At the LAK on r2SCAN geometries level, an In atom (neighbours O at 2.11, 2.12 and 2.16 Å; nearest metal Ga at 3.35 Å; 1.6 Å from the defect) with the most spin in its sphere at an O vacancy (charge +1; the missing O was bonded to 1 In and 2 Ga; nearest metals In at 1.6 Å, Ga at 2.6 Å, Ga at 3.1 Å, Zn at 3.3 Å and Ga at 3.4 Å) in a-In–Ga–Zn–O with cation ratio In:Ga:Zn = 1:4:1 (remark: a learned potential made the glass; this form is never the stable one in HSE06) shows a net s spin on the atom (in its PAW sphere) of 0.225 electrons, a net p spin on the atom (in its PAW sphere) of 0.093 electrons and a net d spin on the atom (in its PAW sphere) of -0.006 electrons.
According to HSE06 on r2SCAN geometries, an O atom (neighbours Ga at 1.83 Å (which has 4 O), Ga at 1.86 Å (3 O), Zn at 1.99 Å (4 O); 3.2 Å from the defect) at an O vacancy holding one H (charge 0; as H on metal; the missing O was bonded to 3 Ga; nearest metals Ga at 1.8 Å, Ga at 1.8 Å, Ga at 2.0 Å, Ga at 3.5 Å and Zn at 3.5 Å) in amorphous In-Ga-Zn oxide (In:Ga:Zn = 1:3:2) (remark: a learned potential made the glass; it may ionize in a larger cell; this form is never the stable one in HSE06) has a net s spin on the atom (in its PAW sphere) of 0.008 electrons and a net p spin on the atom (in its PAW sphere) of 0.037 electrons.
According to LAK on r2SCAN geometries, an O atom (neighbours Zn at 1.91 Å (which has 4 O), Zn at 2.07 Å (5 O), In at 2.14 Å (4 O), In at 2.23 Å (5 O); 2.37 Å from the defect) at an O vacancy (charge +1; the missing O was bonded to 2 In and 2 Zn; nearest metals In at 1.9 Å, In at 2.2 Å, Zn at 2.4 Å, Zn at 3.1 Å and Zn at 3.6 Å) in amorphous InGaZnO4 of low density (5.53 g/cm³) (remark: a learned potential made the glass; this form is never the stable one in HSE06) has a net s spin on the atom (in its PAW sphere) of 0.007 electrons and a net p spin on the atom (in its PAW sphere) of 0.048 electrons.
At the LAK on r2SCAN geometries level, an In atom (neighbours O at 2.04, 2.08, 2.16 and 2.51 Å; nearest metal In at 3.10 Å; 1.86 Å from the defect) with the most spin in its sphere at an O vacancy (charge +1; the missing O was bonded to 3 In and 1 Ga; nearest metals In at 1.9 Å, In at 2.1 Å, Ga at 2.2 Å, In at 2.7 Å and Ga at 3.3 Å) in amorphous In-Ga mixed oxide with a molar In-to-Ga ratio of 2:1 (remark: a learned potential made the glass; this form is never the stable one in HSE06) shows a net s spin on the atom (in its PAW sphere) of 0.118 electrons, a net p spin on the atom (in its PAW sphere) of 0.093 electrons and a net d spin on the atom (in its PAW sphere) of 0.004 electrons.
At the r²SCAN level, an O atom (neighbours Ga at 1.83 Å (which has 4 O), Ga at 1.87 Å (5 O), Ga at 2.21 Å (5 O); 2.31 Å from the defect) at interstitial H (charge 0; as unbonded H; nearest metals Ga at 2.4 Å, Ga at 2.4 Å, Ga at 2.5 Å, Ga at 2.7 Å and Ga at 3.0 Å) in a-Ga2O3 (remark: a learned potential made the glass; this form is never the stable one in HSE06) shows a net s spin on the atom (in its PAW sphere) of 0.004 electrons and a net p spin on the atom (in its PAW sphere) of 0.057 electrons.
According to r²SCAN, an In atom (neighbours O at 2.09, 2.12, 2.17, 2.22 and 2.31 Å; nearest metal Ga at 3.18 Å; 4.7 Å from the defect) at an O vacancy (charge +1; the missing O was bonded to 3 Ga; nearest metals Ga at 2.0 Å, Ga at 2.1 Å, Ga at 2.4 Å, Ga at 2.8 Å and Ga at 3.3 Å) in amorphous In-Ga mixed oxide with a molar In-to-Ga ratio of 1:2 (remark: a learned potential made the glass; this form is never the stable one in HSE06) has a net s spin on the atom (in its PAW sphere) of 0.004 electrons, a net p spin on the atom (in its PAW sphere) of 0.001 electrons and a net d spin on the atom (in its PAW sphere) of 0.001 electrons.
According to LAK on r2SCAN geometries, an O atom (neighbours Ga at 1.80 Å (which has 3 O), Zn at 1.94 Å (4 O), Zn at 2.00 Å (5 O); 3.05 Å from the defect) at an O vacancy (charge +1; the missing O was bonded to 2 Ga and 1 Zn; nearest metals Ga at 1.4 Å, Ga at 1.7 Å, Zn at 2.6 Å, Zn at 3.1 Å and Zn at 3.2 Å) in amorphous Ga-Zn mixed oxide with a molar Ga-to-Zn ratio of 1:5 (remark: a learned potential made the glass; the structure isn't a minimum in HSE06; this form is never the stable one in HSE06) has a net s spin on the atom (in its PAW sphere) of 0.003 electrons and a net p spin on the atom (in its PAW sphere) of 0.066 electrons.
At the HSE06 on r2SCAN geometries level, a Zn atom (neighbours O at 1.90, 1.96 and 1.99 Å; nearest metal Zn at 2.79 Å; 1.69 Å from the defect) at an O vacancy (charge +1; the missing O was bonded to 1 In and 3 Zn; nearest metals Zn at 1.7 Å, In at 1.8 Å, Zn at 2.2 Å, Zn at 2.7 Å and In at 3.2 Å) in amorphous In-Zn mixed oxide with a molar In-to-Zn ratio of 1:2 (remark: a learned potential made the glass; it may ionize in a larger cell; this form is never the stable one in HSE06) shows a net s spin on the atom (in its PAW sphere) of 0.047 electrons, a net p spin on the atom (in its PAW sphere) of 0.044 electrons and a net d spin on the atom (in its PAW sphere) of 0.007 electrons.
At the HSE06 on r2SCAN geometries level, a Ga atom (neighbours O at 1.88, 1.89 and 1.90 Å; nearest metal Ga at 3.02 Å; 2.08 Å from the defect) with the most spin in its sphere at an O vacancy holding two H (charge +1; as H2; the missing O was bonded to 1 In, 2 Ga and 1 Zn; nearest metals Ga at 2.1 Å, Ga at 2.3 Å, In at 2.4 Å, Zn at 2.8 Å and Ga at 3.4 Å) in a-In–Ga–Zn–O with cation ratio In:Ga:Zn = 2:3:1 (remark: a learned potential made the glass; this form is never the stable one in HSE06) shows a net s spin on the atom (in its PAW sphere) of 0.128 electrons, a net p spin on the atom (in its PAW sphere) of 0.109 electrons and a net d spin on the atom (in its PAW sphere) of 0.006 electrons.
According to r²SCAN, a Ga atom (neighbours O at 1.84, 1.86, 1.87 and 1.95 Å; nearest metal Ga at 2.96 Å; 3.73 Å from the defect) at an O vacancy (charge +1; the missing O was bonded to 3 Ga; nearest metals Ga at 1.7 Å, Ga at 1.8 Å, Ga at 2.3 Å, Ga at 3.4 Å and Ga at 3.4 Å) in amorphous Ga-Zn mixed oxide with a molar Ga-to-Zn ratio of 5:1 (remark: a learned potential made the glass; this form is never the stable one in HSE06) has a net s spin on the atom (in its PAW sphere) of 0.002 electrons, a net p spin on the atom (in its PAW sphere) of 0.002 electrons and a net d spin on the atom (in its PAW sphere) of 0.001 electrons.
According to HSE06 on r2SCAN geometries, an In atom (neighbours O at 2.20, 2.22, 2.26, 2.28, 2.29, 2.30 and 2.50 Å; nearest metal In at 3.10 Å; 4.39 Å from the defect) at an O vacancy (charge +1; the missing O was bonded to 3 In; nearest metals In at 2.0 Å, In at 2.1 Å, In at 2.3 Å, In at 3.3 Å and Ga at 3.6 Å) in amorphous In-Ga-Zn oxide (In:Ga:Zn = 3:1:1) (remark: a learned potential made the glass; it may ionize in a larger cell; this form is never the stable one in HSE06) has a net s spin on the atom (in its PAW sphere) of 0.006 electrons, a net p spin on the atom (in its PAW sphere) of 0.001 electrons and a net d spin on the atom (in its PAW sphere) of 0.000 electrons.
At the r²SCAN level, an O atom (neighbours Ga at 1.89 Å (which has 4 O), Ga at 1.95 Å (4 O), Ga at 2.00 Å (5 O); 2.4 Å from the defect) at an O vacancy holding two H (charge +1; as H2; the missing O was bonded to 3 Ga; nearest metals Ga at 1.8 Å, Ga at 2.2 Å, Ga at 2.3 Å, Ga at 3.3 Å and In at 3.4 Å) in amorphous In-Ga mixed oxide with a molar In-to-Ga ratio of 1:1 (remark: a learned potential made the glass; it may ionize in a larger cell; this form is never the stable one in HSE06) shows a net s spin on the atom (in its PAW sphere) of 0.006 electrons and a net p spin on the atom (in its PAW sphere) of 0.027 electrons.
According to r²SCAN, an O atom (neighbours Ga at 1.91 Å (which has 4 O), Ga at 1.93 Å (4 O), Zn at 2.07 Å (4 O), Zn at 2.24 Å (4 O); 2.84 Å from the defect) at an O vacancy (charge +1; the missing O was bonded to 1 Ga and 3 Zn; nearest metals Zn at 1.6 Å, Zn at 1.7 Å, Zn at 2.4 Å, Ga at 3.1 Å and Ga at 3.3 Å) in amorphous Ga-Zn mixed oxide with a molar Ga-to-Zn ratio of 1:1 (remark: a learned potential made the glass; this form is never the stable one in HSE06) has a net s spin on the atom (in its PAW sphere) of 0.004 electrons and a net p spin on the atom (in its PAW sphere) of 0.029 electrons.
At the LAK on r2SCAN geometries level, an O atom (neighbours Ga at 1.85 Å (which has 3 O), Zn at 1.92 Å (4 O), In at 2.14 Å (6 O); 3.21 Å from the defect) at an O vacancy (charge +1; the missing O was bonded to 1 Ga and 2 Zn; nearest metals Zn at 1.8 Å, Ga at 1.9 Å, Zn at 2.3 Å, Zn at 3.5 Å and Zn at 3.6 Å) in a-In–Ga–Zn–O with cation ratio In:Ga:Zn = 1:1:4 (remark: a learned potential made the glass; this form is never the stable one in HSE06) shows a net s spin on the atom (in its PAW sphere) of 0.003 electrons and a net p spin on the atom (in its PAW sphere) of 0.055 electrons.
At the HSE06 on r2SCAN geometries level, an In atom (neighbours O at 2.06, 2.09, 2.11, 2.11 and 2.29 Å; nearest metal Zn at 3.10 Å; 2.42 Å from the defect) at an O vacancy (charge +1; the missing O was bonded to 3 In; nearest metals In at 2.2 Å, In at 2.2 Å, In at 2.4 Å, Zn at 3.2 Å and Zn at 3.4 Å) in amorphous In-Zn mixed oxide with a molar In-to-Zn ratio of 1:1 (remark: a learned potential made the glass; it may ionize in a larger cell; this form is never the stable one in HSE06) shows a net s spin on the atom (in its PAW sphere) of 0.006 electrons, a net p spin on the atom (in its PAW sphere) of 0.003 electrons and a net d spin on the atom (in its PAW sphere) of 0.002 electrons.
According to LAK on r2SCAN geometries, a Zn atom (neighbours O at 1.94, 1.97, 2.00, 2.17 and 2.35 Å; nearest metal Zn at 2.89 Å; 2.35 Å from the defect) at interstitial H (charge 0; as unbonded H; nearest metals Zn at 2.3 Å, Ga at 2.5 Å, Zn at 2.7 Å, Ga at 2.7 Å and In at 2.7 Å) in a-In–Ga–Zn–O with cation ratio In:Ga:Zn = 1:2:1 (remark: a learned potential made the glass; this form is never the stable one in HSE06) has a net s spin on the atom (in its PAW sphere) of -0.005 electrons, a net p spin on the atom (in its PAW sphere) of -0.004 electrons and a net d spin on the atom (in its PAW sphere) of 0.004 electrons.